DFT results

antipolar orthorhombic ZrO₂ by HSE06 hybrid DFT → calculated band gap 5.38 eV [experiment: ZrO2 (phase not stated): band gap = 5.8 eV (gate oxide)]